gaseous Ge(SiH3)3⁻, singlet, anion of: tris(silyl)germanium
functional: ωB97X-D3(BJ)
Ge-Si distance (center to ligand): 2.383 Å
Si-Ge-Si angle: 89 degrees

body-centered cubic barium, r2SCAN structure
functional: LAK + Boltzmann transport with a constant mean free path
remark: the same calculation in r2SCAN missed its lab check; the structure isn't fully relaxed
ordinary weak-field Hall coefficient at 295 K (negative if electron-like): 5.74 ×10⁻¹⁰ m³/C

rock-salt AlN doped with 4.17 at.% Lu (cation basis), stress-free, one quasi-random Al46Lu2N48 cell
functional: LDA
remark: the same calculation in r2SCAN+rVV10 missed its lab check
energy relative to the wurtzite phase: 204.6 meV per formula unit

gaseous LaCl3(C2H4), name: trichloro(ethylene)lanthanum
functional: ωB97M-V without VV10//ωB97X-D3(BJ)
dipole moment: 2.80 D

cyclo[CH2CH2CH2CH2CHCH]_ads → cyclo[CH2CH2CH2CHCHCH]_ads + H_ads at the tungsten (110) surface
functional: harmonic transition-state theory on RPBE//rev-vdW-DF2
log10 of the forward rate constant in s⁻¹ (200 °C): 10.5
log10 of the forward rate constant in s⁻¹ (300 °C): 11.0
log10 of the forward rate constant in s⁻¹ (400 °C): 11.3
log10 of the backward rate constant in s⁻¹ (300 °C, per site at unit coverages): 7.3
log10 of the reaction probability per collision from the gas (300 °C): -2.4

O2 on CH2CHCH2-precovered Ir(111) (2.9 CH2CHCH2/nm²), 1.03 nm² cell
functional: rev-vdW-DF2
net Bader charge on the adsorbate: -0.82 e
work function change on adsorption: 0.26 eV
highest harmonic wavenumber of the adsorbate: 635 cm-1

InGaZnO4 (IGZO) (P2/m), S incorporated on the O sublattice, with its cations ordered, on the O site with 1 Ga + 3 In neighbours at a mean 2.15 Å, net spin 0 μB at charge +6 and 1 μB at charge +5, in a metastable form at charge +6
functional: HISS + one-dimensional multiphonon theory with HSE06 coupling
remark: it has rearranged away from the named sites; the same atoms are lower as another defect; one charge is never the lowest (negative U); an unsure charge correction; the carrier changes its orbital on the way; from an extrapolated curve; near or past the s-wave limit, so it only shows fast capture; such values missed their lab check badly, and real capture can be far faster
direct multiphonon capture cross-section at 300 K (electron capture at charge +6): 1.5e-12 cm²

Ru (ruthenium) (P63/mmc), atomic carbon adsorbed on the (0001) surface, unreconstructed, with the A step (close-packed, with a square microfacet), on the vicinal (01-19) surface with terraces 10.5 Å wide on average, between A and B steps in turn, one C per 8.1 Å of step
functional: r2SCAN+rVV10 on rescaled PBEsol geometries
remark: not checked against measurements
binding energy to the step (from its best terrace site to its best step site, positive if it gathers at steps): 0.07 eV
change in the step energy per length (on moving the C from the terrace to the step): -9 meV/Å
log10 of the ratio of its best step site's occupancy to its best terrace site's (dilute Boltzmann estimate at 25 °C): 1.2
log10 of the ratio of its best step site's occupancy to its best terrace site's (dilute Boltzmann estimate at 200 °C): 0.8
log10 of the ratio of its best step site's occupancy to its best terrace site's (dilute Boltzmann estimate at 400 °C): 0.5

amorphous Si3N4 with 4.3 NH2 and 4.3 NH per nm², bis(ethylcyclopentadienyl)ruthenium adsorbed on a full inhibitor layer of butanoic acid (bound by nPrCOOH + NH2* → C4H7O2* + NH3; 4.3 per nm²), less one molecule per cell,, 1.16 nm² cell
functional: transition-state theory on ωB97M-V//r2SCAN+rVV10
remark: not checked against measurements; one patch of a glass that a learned potential made; the slab has a lower form; with estimated vibrations
Arrhenius activation energy of molecular desorption (250 °C): 0.81 eV
log10 of the rate constant of molecular desorption in s⁻¹ (150 °C): 8.5
log10 of the rate constant of molecular desorption in s⁻¹ (250 °C): 10.4
log10 of the rate constant of molecular desorption in s⁻¹ (350 °C): 11.6

gaseous Mo(NtBu)2H, name: bis(tert-butylimido)hydridomolybdenum
functional: B2GP-PLYP-D3(BJ)//ωB97X-D3(BJ)
remark: not checked against measurements; lacks the spin-orbit correction
vertical electron affinity: 0.62 eV

bare (-111) surface of monoclinic HfO2, O atom (in ClMoO2; bonded to Mo, and to Hf of the surface; O-Mo 1.72 Å, O-surface Hf 2.29 Å) of the adsorbed product of the step MoO2Cl2 → MoO2Cl* + Cl*, coverage 0.76 per nm²
functional: PBEsol ΔSCF on r2SCAN+rVV10 geometries
remark: its lab check passed, but had no case like this; the product may have lower forms
core-level O 1s binding energy (from the vacuum level of the adsorbate-free surface, calibrated to one measured line): 537.01 eV
core-level O 1s binding-energy shift (relative to the substrate's own line): 1.35 eV

near-interface Si dangling bond backed by three N, Si3N4 on the polar faces of GaN, 5.1 Å into the amorphous Si3N4 from interface 2, the N face, (000-1), of GaN against Si3N4, total charge 0, reaction: Si-H + H′2 → Si-H′ + HH′
functional: r2SCAN + harmonic transition-state theory
remark: one path at one site in one model; a route with other bond changes is lower; only H's modes are counted; no tunnelling; not checked against measurements
kinetic isotope effect on the forward rate, hydrogen over deuterium (at 125 °C): 2.4
kinetic isotope effect on the forward rate, hydrogen over deuterium (at 400 °C): 1.8
kinetic isotope effect on the reverse rate, hydrogen over deuterium (at 125 °C): 2.4
kinetic isotope effect on the reverse rate, hydrogen over deuterium (at 400 °C): 1.8

the C40 VSi2(0001) / 4 atomic planes of hcp Ru(0001) / C40 VSi2(0001) junction, listed from the bottom up, matched at 1:3:1 surface cells, strained by up to 2.2%, close-packed rows parallel
functional: RPBE
remark: the same calculation in r2SCAN missed its lab check; an idealized interface
work of adhesion (between the Ru and the upper VSi2): 4.23 J/m²

bare TiN(100) surface, reaction [C6H6N]* + Ru(dmbd)(CO)3 → [C6H6N]Ru(dmbd)(CO)2* + CO (Ru(dmbd)(CO)3 = tricarbonyl(2,3-dimethylbutadiene)ruthenium) at a full inhibitor layer of aniline (bound by aniline → C6H6N* + ½ H2; 4.5 per nm²), less one molecule per cell,, 1.78 nm² cell
functional: r2SCAN+rVV10
remark: an unconfirmed saddle
Bader charge of the reacting N atom at the transition state: -1.22 e
Bader charge of the reacting Ru atom at the transition state: 0.99 e
Bader charge of the reacting C atom at the transition state: 1.11 e

gas-phase reaction Hf(N(CH3)2)4 + Si(NH2)4 → Hf(NHSi(NH2)3)(N(CH3)2)3 + HN(CH3)2, second reactant: a molecular model of an amino group; surface modeled: silicon nitride
functional: PBE0-D3(BJ)//ωB97X-D3(BJ)
remark: not checked against measurements; the new group bends back onto the metal, which a surface may not allow
reaction enthalpy at 298 K: -42.9 kJ/mol

SiH4 on mono-Br-terminated Si(100)-(2×1), both dimer atoms carrying one Br each, coverage 0.85 per nm², intact
functional: r2SCAN+rVV10
net Bader charge on the adsorbate: 0.01 e
vacuum level shift on adsorption: -0.01 eV